Calculated properties

[ωB97M-V with measured sublimation enthalpies] the reaction MoOCl4(g) + 4/3 NH3(g) → Mo(s) + 1/6 N2(g) + NO(g) + 4 HCl(g) (remark: this method missed its lab check): enthalpy of reaction at 298 K = 2.94 eV
[optB86b-vdW on r2SCAN geometries] AlTi2N in P6_3/mmc, hexagonal, vacancy-mediated migration of indium, replacing aluminum, with an aluminum-site vacancy as its partner (remark: not checked against measurements; activation energies built on it missed their lab check): in-plane migration barrier, (001) plane = 0.71 eV, E_saddle,max (solute hops) − E_min (solute–vacancy pair) = 0.63 eV